We ran optB86b-vdW on a WS$_2$ monolayer on a polar α-In$_2$Se$_3$ monolayer (√7×√7 on 2×2 cells, rotated by 19°, the polar layer strained to fit, the polar layer's dipole towards WS2, which lies on its fourfold side) (remark: not checked against measurements; sensitive to the choice of valence shells) and found that its interlayer binding energy is 17.43 meV/Å² and its interlayer spacing between the facing atomic planes is 3.320 Å.
We ran rev-vdW-DF2 on an antiparallel bilayer of GaSe-type InS sliding from AbbA BaaB to AbbA CbbC stacking (sites lettered from the bottom, anions in capitals) (remark: not checked against measurements; this method probably binds layers somewhat too strongly) and found that its interlayer binding energy (in AbbA CbbC stacking) is 15.90 meV/Å², its sliding barrier (out of AbbA CbbC stacking) is 20.63 meV per unit cell, its sliding barrier per area (out of AbbA CbbC stacking) is 1.582 meV/Å² and its sliding barrier (out of AbbA BaaB stacking) is 17.50 meV per unit cell.
When a bilayer of GaSe-type GaInS2 (S-In-Ga-S from the bottom) on PtSe2 sliding from AbC AbbA to AbC BccB stacking (stacking sequence read from the bottom up, capital letters denote anions, lattice-matched by strain) is calculated with r2SCAN+rVV10 (remark: not checked against measurements), the interlayer binding energy (in AbC BccB stacking) is 16.65 meV/Å², the sliding barrier (out of AbC BccB stacking) is 17.22 meV per unit cell, the sliding barrier per area (out of AbC BccB stacking) is 1.454 meV/Å² and the sliding barrier (out of AbC AbbA stacking) is 13.76 meV per unit cell.
We ran rev-vdW-DF2 on a bilayer of GaSe-type GaInS2 (S-In-Ga-S from the bottom) on SnSe2 sliding from AbC AbbA to AbC BccB stacking (stacking sequence read from the bottom up, capital letters denote anions, lattice-matched by strain) (remark: not checked against measurements; sensitive to the choice of valence shells) and found that its interlayer binding energy (in AbC AbbA stacking) is 16.85 meV/Å², its sliding barrier (out of AbC AbbA stacking) is 19.31 meV per unit cell, its sliding barrier per area (out of AbC AbbA stacking) is 1.558 meV/Å², its sliding barrier (out of AbC BccB stacking) is 13.21 meV per unit cell and its peak interlayer shear stress (out of AbC AbbA stacking) is 339 MPa.
When a bilayer of GaSe-type Ga2SSe (Se-Ga-Ga-S from the bottom) on PtSe2 sliding from AbC AccA to AbC BaaB stacking (stacking sequence read from the bottom up, capital letters denote anions, lattice-matched by strain) is calculated with r2SCAN+rVV10 (remark: not checked against measurements), the interlayer binding energy (in AbC BaaB stacking) is 16.88 meV/Å², the sliding barrier (out of AbC BaaB stacking) is 17.51 meV per unit cell, the sliding barrier per area (out of AbC BaaB stacking) is 1.497 meV/Å² and the sliding barrier (out of AbC AccA stacking) is 14.02 meV per unit cell.
When a 5-layer WSe$_2$ film with layer sequence AbA CaC AcA BaB AbA (stacking written from the bottom layer up, anion sites capitalized) is calculated with rev-vdW-DF2 (remark: not checked against measurements; sensitive to the choice of valence shells), the interlayer binding energy (per interface) is 22.79 meV/Å².
When 6-layer WS$_2$ stacked as AbA BcB CaC AbA CaC BcB (anion sites upper case, cation sites lower case) (stacking written from the bottom layer up, anion sites capitalized) is calculated with r2SCAN+rVV10 (remark: not checked against measurements), the interlayer binding energy (per interface) is 22.40 meV/Å².
When 1L-ZrS$_2$ on polar 1L-Al$_2$Se$_3$ (α-In$_2$Se$_3$ type) (1×1 on 1×1 supercell, polar layer strained to match, polarization pointing away from ZrS$_2$, which sits on the sixfold-coordinated side) is calculated with rev-vdW-DF2 (remark: not checked against measurements; sensitive to the choice of valence shells), the interlayer binding energy is 19.15 meV/Å² and the interlayer spacing between the facing atomic planes is 3.030 Å.
When bilayer HfS$_2$ (parallel stacking) sliding AbC AbC to AbC BcA (stacking written from the bottom layer up, anion sites capitalized) is calculated with optB86b-vdW (remark: not checked against measurements; this method probably binds layers somewhat too strongly), the interlayer binding energy (in AbC AbC stacking) is 21.94 meV/Å², the sliding barrier (out of AbC AbC stacking) is 28.06 meV per unit cell, the sliding barrier per area (out of AbC AbC stacking) is 2.483 meV/Å² and the sliding barrier (out of AbC BcA stacking) is 3.14 meV per unit cell.
When an antiparallel bilayer of Bi2SeTe2 sliding from AbCaB CbAcB to AbCaB AcBaC stacking (stacking written from the bottom layer up, anion sites capitalized) is calculated with optB86b-vdW (remark: not checked against measurements; sensitive to the choice of valence shells), the interlayer binding energy is 22.43 meV/Å², the sliding barrier is 30.94 meV per unit cell, the sliding barrier per area is 1.946 meV/Å² and the peak interlayer shear stress is 400 MPa.
When a bilayer of WSiGeN4 (N-Si-N-W-N-Ge-N from the bottom) sliding from AbBcBbA BaAcAaB to AbBcBbA CbBaBbC stacking (stacking written from the bottom layer up, anion sites capitalized) is calculated with optB86b-vdW (remark: not checked against measurements; this method probably binds layers somewhat too strongly), the interlayer binding energy (in AbBcBbA BaAcAaB stacking) is 29.36 meV/Å², the sliding barrier (out of AbBcBbA BaAcAaB stacking) is 41.30 meV per unit cell, the sliding barrier per area (out of AbBcBbA BaAcAaB stacking) is 5.453 meV/Å² and the sliding barrier (out of AbBcBbA CbBaBbC stacking) is 0.98 meV per unit cell.
We ran rev-vdW-DF2 on 4-layer GaS with AbbA BccB CaaC BccB stacking (stacking written from the bottom layer up, anion sites capitalized) (remark: not checked against measurements; this method probably binds layers somewhat too strongly) and found that its interlayer binding energy (per interface) is 15.89 meV/Å².
We ran DFT (LDA) on a bilayer of ZrSSe (S-Zr-Se from the bottom) on PtSe2 sliding from AbC AcB to AbC BaC stacking (sites lettered from the bottom, anions in capitals, strained to a common lattice) (remark: not checked against measurements; the LDA lacks long-range dispersion) and found that its interlayer binding energy (in AbC BaC stacking) is 12.56 meV/Å².
When a 6-layer stack of BN in Ab Bc Ca Ab Bc Ab stacking (stacking written from the bottom layer up, anion sites capitalized) is calculated with r2SCAN+rVV10 (remark: not checked against measurements), the interlayer binding energy (per interface) is 21.70 meV/Å².
We ran optB86b-vdW on the SnSSe/ZrSe$_2$ heterobilayer (SnSSe on top, ordered S-Sn-Se from the bottom) under interlayer sliding from AbC AcB to AbC BaC stacking (stacking sequence read from the bottom up, capital letters denote anions, lattice-matched by strain) (remark: not checked against measurements; rough, as the gap is nearly or fully closed; sensitive to the choice of valence shells) and found that its interlayer binding energy (in AbC AcB stacking) is 21.18 meV/Å², its sliding barrier (out of AbC AcB stacking) is 21.73 meV per unit cell, its sliding barrier per area (out of AbC AcB stacking) is 1.778 meV/Å², its sliding barrier (out of AbC BaC stacking) is 10.82 meV per unit cell and its peak interlayer shear stress (out of AbC AcB stacking) is 387 MPa.
When SnS$_2$ on ZrS$_2$ (antiparallel heterobilayer, AbC AcB → AbC BaC sliding) (stacking sequence read from the bottom up, capital letters denote anions, lattice-matched by strain) is calculated with optB86b-vdW (remark: not checked against measurements; this method probably binds layers somewhat too strongly), the interlayer binding energy (in AbC AcB stacking) is 20.92 meV/Å², the sliding barrier (out of AbC AcB stacking) is 21.52 meV per unit cell, the sliding barrier per area (out of AbC AcB stacking) is 1.853 meV/Å² and the sliding barrier (out of AbC BaC stacking) is 7.92 meV per unit cell.
We ran rev-vdW-DF2 on a 5-layer stack of InSe in AbbA CaaC BccB CaaC AbbA stacking (stacking written from the bottom layer up, anion sites capitalized) (remark: not checked against measurements; sensitive to the choice of valence shells) and found that its interlayer binding energy (per interface) is 15.86 meV/Å².
When the HfSSe/HfS$_2$ heterobilayer (HfSSe on top, ordered Se-Hf-S from the bottom) under interlayer sliding from AbC AcB to AbC BaC stacking (stacking sequence read from the bottom up, capital letters denote anions, lattice-matched by strain) is calculated with optB86b-vdW (remark: not checked against measurements; sensitive to the choice of valence shells), the interlayer binding energy (in AbC AcB stacking) is 21.05 meV/Å², the sliding barrier (out of AbC AcB stacking) is 13.64 meV per unit cell, the sliding barrier per area (out of AbC AcB stacking) is 1.189 meV/Å², the sliding barrier (out of AbC BaC stacking) is 10.51 meV per unit cell and the peak interlayer shear stress (out of AbC AcB stacking) is 272 MPa.
We ran DFT (LDA) on a bilayer of PtSSe (S-Pt-Se from the bottom) on PtS2 sliding from AbC AbC to AbC BcA stacking (sites lettered from the bottom, anions in capitals, strained to a common lattice) (remark: not checked against measurements; the LDA lacks long-range dispersion) and found that its interlayer binding energy (in AbC AbC stacking) is 22.90 meV/Å².
When the PtSSe/ZrS$_2$ heterobilayer (PtSSe on top, ordered Se-Pt-S from the bottom) under interlayer sliding from AbC AcB to AbC BaC stacking (stacking sequence read from the bottom up, capital letters denote anions, lattice-matched by strain) is calculated with r2SCAN+rVV10 (remark: not checked against measurements), the interlayer binding energy (in AbC AcB stacking) is 18.08 meV/Å², the sliding barrier (out of AbC AcB stacking) is 23.24 meV per unit cell, the sliding barrier per area (out of AbC AcB stacking) is 2.026 meV/Å², the sliding barrier (out of AbC BaC stacking) is 5.91 meV per unit cell and the peak interlayer shear stress (out of AbC AcB stacking) is 403 MPa.
When a 4-monolayer-thick MoS$_2$ film stacked as AbA BaB AbA BaB (stacking written from the bottom layer up, anion sites capitalized) is calculated with rev-vdW-DF2 (remark: not checked against measurements; this method probably binds layers somewhat too strongly), the interlayer binding energy (per interface) is 22.77 meV/Å².